Calculated properties

Q: What does optB88-vdW give for a (100) film of AlCa2F8 (about 13 Å thick (on the ordered crystal's own axes))?
A: The DOS near EF (about ±0.2 eV) is 1.011 states/eV per atom.

Q: What does LDA+SOC give for a (0001) film of Y3Ca (about 11 Å thick ({0001} on the underlying hexagonal axes))?
A: The DOS near EF (about ±0.2 eV) is 2.543 states/eV per atom.

Task: estimate the HSE result for the (110) surface of AuCu4 (I4/m) (16.5 Å film).
Answer: DOS near EF (about ±0.2 eV) 0.231 states/eV per atom

Task: estimate the optB86b-vdW result for GaMg2 (P63/mmc, #194).
Answer: DOS near EF (about ±0.2 eV) 0.366 states/eV per atom

Q: What does HISS+SOC give for the (110) surface of MgTaPt2 (P4/mmm) (6.1 Å film) (remark: doubtful)?
A: The DOS near EF (about ±0.2 eV) is 0.370 states/eV per atom.

Q: What does PBEsol+SOC give for a (001)-oriented NpB12 surface (Fm-3m, #225) (11.1 Å film) (remark: doubtful)?
A: The DOS near EF (about ±0.2 eV) is 0.481 states/eV per atom, the maximum local spin moment is 2.061 μ_B and the magnitude of the largest atomic orbital magnetic moment is 1.344 μ_B.

Q: What does r²SCAN+rVV10+SOC give for a (001)-oriented AgAu surface (Pmma, #51) (10.0 Å film)?
A: The DOS near EF (about ±0.2 eV) is 0.282 states/eV per atom.

Task: estimate the GGA-PBEsol result for a (110) film of MnW2Ti (about 9 Å thick, with Hf for the outermost Ti).
Answer: DOS near EF (about ±0.2 eV) 0.968 states/eV per atom, DOS spin polarization near EF -3.42 % and maximum local spin moment 1.388 μ_B

Q: What does HSE give for a (101)-oriented FePdOTe surface (P4/nmm, #129) (7.0 Å film)?
A: The DOS near EF (about ±0.2 eV) is 0.279 states/eV per atom, the DOS spin polarization near EF is -1.42 % and the maximum local spin moment is 3.684 μ_B.

Q: What does HSE give for the (101) surface of Ca3La4 (I4/mmm) (11.1 Å film)?
A: The DOS near EF (about ±0.2 eV) is 1.003 states/eV per atom.

Q: What does HSE give for Ga2Co5Mn (I4/mmm, #139)?
A: The DOS near EF (about ±0.2 eV) is 0.273 states/eV per atom, the DOS spin polarization near EF is -7.87 % and the maximum local spin moment is 3.617 μ_B.

Q: What does r²SCAN give for Al2NiSr (Cmcm, #63)?
A: The DOS near EF (about ±0.2 eV) is 0.464 states/eV per atom.

Task: estimate the GAM result for a (001)-oriented GaRh6Sc5 surface (Immm, #71) (6.7 Å film).
Answer: DOS near EF (about ±0.2 eV) 0.646 states/eV per atom

Task: estimate the mBEEF result for NiCuAl3 (R3m).
Answer: DOS near EF (about ±0.2 eV) 0.367 states/eV per atom

Task: estimate the GGA-PBEsol result for a (001)-oriented Cu2Pd surface (I4/mmm, #139) (4.5 Å film).
Answer: DOS near EF (about ±0.2 eV) 0.456 states/eV per atom

Task: estimate the N12 result for a (110)-oriented ZnAg2Sc surface (P4mm, #99) (7.0 Å film).
Answer: DOS near EF (about ±0.2 eV) 0.759 states/eV per atom

Q: What does GGA-PBEsol give for a (110) film of Ir4Co5 (about 11 Å thick ({100} on the underlying cubic axes), with Ru for the outermost Co)?
A: The DOS near EF (about ±0.2 eV) is 1.419 states/eV per atom, the DOS spin polarization near EF is -11.09 % and the maximum local spin moment is 1.393 μ_B.

Task: estimate the SG4 result for a (11-20)-oriented ordered Mg1.5Zn1.5La surface (R3m, #160) (12.5 Å film).
Answer: DOS near EF (about ±0.2 eV) 0.646 states/eV per atom

Q: What does r²SCAN+SOC give for Pt2Cu (Cmcm)?
A: The DOS near EF (about ±0.2 eV) is 0.820 states/eV per atom.

Task: estimate the GGA-PBEsol result for a (11-20)-oriented CuUGe surface (P-6m2, #187) (10.2 Å film).
Answer: DOS near EF (about ±0.2 eV) 2.495 states/eV per atom, DOS spin polarization near EF 72.63 % and maximum local spin moment 2.192 μ_B

Q: What does optB88-vdW give for a (110)-oriented AuGeP2 surface (I-42d, #122) (9.8 Å film)?
A: The DOS near EF (about ±0.2 eV) is 0.295 states/eV per atom.

Q: What does HSE give for a (010)-oriented W2VGeSi5 surface (Fmm2, #42) (13.6 Å film)?
A: The DOS near EF (about ±0.2 eV) is 0.348 states/eV per atom.

Task: estimate the r²SCAN result for the (001) surface of Ta2WMo6 (C2/m) (9.8 Å film).
Answer: DOS near EF (about ±0.2 eV) 0.750 states/eV per atom

Q: What does GGA-PBEsol give for the (11-20) surface of Sc3O (P6322) (8.4 Å film)?
A: The DOS near EF (about ±0.2 eV) is 1.246 states/eV per atom.

Task: estimate the r²SCAN result for a (010) film of AuAsTe (about 8 Å thick (on the ordered crystal's own axes), with Bi for the outermost As).
Answer: DOS near EF (about ±0.2 eV) 0.350 states/eV per atom

Q: What does vdW-DF-cx give for the (010) surface of Mg6InBi5 (P-1) (13.1 Å film)?
A: The DOS near EF (about ±0.2 eV) is 0.294 states/eV per atom.

Task: estimate the GGA-PBEsol result for a (110)-oriented AlRu3Nb2 surface (P4/mmm, #123) (6.6 Å film) (remark: doubtful).
Answer: DOS near EF (about ±0.2 eV) 0.657 states/eV per atom

Q: What does r²SCAN give for a (001) film of Y2MgSe3 (about 9 Å thick (on the ordered crystal's own axes), with Sc for the outermost Y)?
A: The DOS near EF (about ±0.2 eV) is 0.585 states/eV per atom.

Q: What does rVV10 give for TiIrZn2 (P21/m)?
A: The DOS near EF (about ±0.2 eV) is 0.419 states/eV per atom.

Q: What does HSE give for a (110)-oriented Au8Pd surface (I4/mmm, #139) (18.2 Å film)?
A: The DOS near EF (about ±0.2 eV) is 0.254 states/eV per atom.

Q: What does HISS give for the (10-11) surface of Ga2Al3 (R-3m) (5.0 Å film) (remark: doubtful)?
A: The DOS near EF (about ±0.2 eV) is 0.295 states/eV per atom.

Q: What does LDA give for a (001) film of VHfO4 (about 10 Å thick ({110} on the underlying tetragonal axes), with Se for the outermost O) (remark: doubtful)?
A: The DOS near EF (about ±0.2 eV) is 0.480 states/eV per atom and the DOS spin polarization near EF is 93.29 %.